compound & symmetry & case & functional & remark & result \\
\hline
Ir(CH2CHCH2)(CO)2/Ir(100) adsorption system & - & - & r2SCAN+rVV10//rev-vdW-DF2 & the same calculation in rev-vdW-DF2 missed its lab check & formation energy taking Ir(s), CH4(g), H2O(g) and H2(g) as the reference states 4.08 eV \\
tetragonal Ti2CN & I41/amd, #141 & B_i diffusion, (001) in-plane diffusion, highest-lying saddle configuration, boron neighboured by 1 N and 1 C & r2SCAN & - & d_min(B-N) 1.40 Å; d_min(B-C) 1.48 Å; distance from B to the nearest ideal Ti lattice site 1.38 Å; jump length of B 1.65 Å \\
metal-insulator-metal stack (amorphous HfO2, Ti3AlC(001) electrodes) & - & O atom (bonded to 2 Hf at 1.91 to 1.99 Å with an angle of 122°; 2.2 Å from the defect's centre; 2.3 Å into the amorphous HfO2 from the electrode's outer plane) at a Ti vacancy (in the electrode's outer plane) in a stack & r2SCAN & one small model of the interface; the stack's own moments are left out & q_Bader(O) in the ground state -1.27 e; screening charge (electrons gained) on the core-hole atom in bands within roughly 1 eV of EF 0.00 \\
O vacancy in the vicinity of the a-SiO2/a-Al2O3 interface & - & 5.2 Å into the amorphous Al2O3 from interface 1, total charge +2, reaction: H in the O vacancy + H on a nearby anion → the vacancy + H2 & HISS + transition-state theory with a kT/h prefactor & one path at one site in one model; the vacancy has moved by the end; an end point may not be fully relaxed; may include a change elsewhere in the stack; not checked against measurements & log10(k_rev/s⁻¹) with zero-point energy correction at 125 °C -4.9; log10(k_rev/s⁻¹) with zero-point energy correction at 400 °C 2.6 \\
a-InGaZnO (In:Ga:Zn = 4:1:1) & - & In atom (neighbours O at 2.06, 2.18, 2.20, 2.20 and 2.55 Å; H at 1.87 Å; nearest metal In at 3.14 Å; 1.87 Å from the defect) at an O vacancy holding two H (charge 0; as two H on metals; the missing O was bonded to 4 In; nearest metals In at 2.1 Å, In at 2.2 Å, In at 2.3 Å, In at 2.4 Å and Ga at 3.2 Å) & r2SCAN ΔSCF & not checked against measurements; a learned potential made the glass & In 3d BE shift vs. mean In BE of the defect-free film 0.19 eV \\
acid hydrolysis of the Sn–O bond in the SnO cluster model Sn(OH)-OSnOH by aqueous H3O⁺ & - & 3 additional explicit water molecules, 1 M etchant, hydrolysis & ωB97M-V/C-PCM//B3LYP-D4 & this method missed its lab check; no saddle was found, so a constrained structure stands in for it; includes the metal's uptake of water; the metal may hold too few waters; forms with a further bridge, which can be much lower, were left out & Gibbs energy of the transition state relative to the separated reactants (Sn-O forms and Sn-O breaks, 25 °C) -85.2 kJ/mol \\
scandium-doped Hf0.25Zr0.75O2 in the polar Pca2_1 phase, Sc on 12.5% of cation sites with compensating V_O on 3.12% of O sites & - & fully relaxed, one Zr21Hf7Sc4O62 special quasirandom structure (SQS), single-domain, x_1 along the long axis and x_3 along P, with P referenced to fluorite & PBEsol & not checked against measurements & piezoelectric charge coefficient (d31) 8.2 pm/V; piezoelectric charge coefficient (d32) -6.7 pm/V; piezoelectric charge coefficient (d15) 2.0 pm/V; piezoelectric charge coefficient (d24) 15.5 pm/V \\
amorphous gallium-zinc oxide (1:5 Ga:Zn) & - & O atom (bonded to 4 Zn; 1.92 Å from the defect) at interstitial H (charge +1; as a hydroxyl; nearest metals Zn at 2.3 Å, Zn at 2.3 Å, Zn at 2.5 Å, Zn at 2.6 Å and Zn at 2.6 Å) & LAK on r2SCAN geometries & such values missed their lab check; a learned potential made the glass & nuclear quadrupole coupling constant C_Q of ¹⁷O -2.25 MHz \\
cubic scandium trialuminide & Pm-3m, #221 & vacancy–nitrogen defect pair (v_Sc–N_i) & r2SCAN & not checked against measurements & E_f − E_f,min for N sites, Al-rich limit bounded by zero native defect formation energy 0.00 eV; E_f − E_f,min for N sites, Sc-rich limit bounded by zero native defect formation energy 2.36 eV; formation energy above that of the most favorable N site, for chemical potentials at the middle of their allowed range 1.06 eV \\
monoclinic indium gallium zinc oxide & P2/m, #10 & osmium-on-gallium substitution (OsGa), Ga and Zn ordered in rows, charge 0, spin 3/2, about Cs symmetry, nucleus: Zn with 4 O at 1.96 to 2.01 Å, 3.54 Å from the atom with the most spin, mean of 2 alike & r2SCAN on HSE06 geometries & the isotropic part lacks core polarization & isotropic hyperfine coupling constant of ⁶⁷Zn 4.99 MHz; ⁶⁷Zn anisotropic hyperfine constant b (A∥ = a + 2b) 0.31 MHz \\
F-terminated Si(100)-(2×1) (one F per dimer atom) & - & one impact of a neutral 25 eV Kr atom, normal incidence, impact parameter 1.31 Å to Si (2.5 Å below the top) and 0.63 Å to another Si (3.9 Å below the top), slab at 0 K & RPBE on r2SCAN geometries & not checked against measurements; one trajectory, not a mean & irreversible energy change: relaxed slab with the Kr and all ejecta at rest, over the untouched slab and the free projectile 6.40 eV \\
homogeneous gas reaction in which In(C2H5)2Cl and Zn(C2H5)2 swap ligands to yield In(C2H5)3 and Zn(C2H5)Cl & - & - & collision-limit rate theory on CCSD(T)//ωB97X-D3(BJ) & not checked against measurements; no saddle was found, and the real rate may be far lower & upper bound on log10(k∞/cm³ molecule⁻¹ s⁻¹) at 100 °C -11.2; upper bound on log10(k∞/cm³ molecule⁻¹ s⁻¹) at 200 °C -11.0; upper bound on log10(k∞/cm³ molecule⁻¹ s⁻¹) at 300 °C -10.9; upper bound on log10(k∞/cm³ molecule⁻¹ s⁻¹) at 400 °C -10.8 \\